Calculated properties

Compound	Case	Functional	Remark	Result
hydroxylated monoclinic HfO2(-111), with 2.3 terminal OH and 2.3 bridging OH per nm²	reaction Hf(NEtMe)4 → Hf(NEtMe)3* + NEtMe* (with further changes of bonds; Hf(NEtMe)4 = tetrakis(ethylmethylamido)hafnium), 1.31 nm² cell	rev-vdW-DF2//r2SCAN+rVV10	r2SCAN+rVV10 missed its lab check on barriers; crowded by its periodic images	activation barrier relative to the adsorbed state 0.66 eV; ETS relative to the separated reactants -1.11 eV
clean TiN (100) facet	MoO2Cl2 adsorbed on a full inhibitor layer of methanethiol (bound by MeSH → CH3S* + ½ H2; 6.2 per nm²), in-plane cell area 1.78 nm²	optB88-vdW//r2SCAN+rVV10	not checked against measurements; it binds more strongly between the inhibitors; its electronic state is in doubt	energy of molecular adsorption, with negative values meaning bound -0.61 eV
a-SiO2 (4.1 OH/nm²)	reaction Mo(MeCp)(CO)2(NO) → Mo(MeCp)(CO)(NO)* + CO (Mo(MeCp)(CO)2(NO) = dicarbonyl(methylcyclopentadienyl)(nitrosyl)molybdenum) at a full inhibitor layer of bis(dimethylamino)dimethylsilane (bound by SiMe2(NMe2)2 + H* → SiC4H12N* + C2H7N; 2.1 per nm²), supercell area 1.45 nm², p_gas = 10 Pa	transition-state theory on HSE06-D3(BJ)//r2SCAN+rVV10	not checked against measurements; an unconfirmed saddle; one patch of a glass that a learned potential made; the separated products may be too high; the slab has a lower form; with estimated vibrations	log10(net TOF / s⁻¹) at 150 °C, without competing reactions -21.0; log10(net TOF / s⁻¹) at 250 °C, without competing reactions -17.4; log10(net TOF / s⁻¹) at 350 °C, without competing reactions -14.9